With MS2, we obtain for manganous sulfide (MnS) (R-3m, #166) (biaxially strained by +3.6% in the (0001) plane) a net magnetization of 0.00 μB per atom.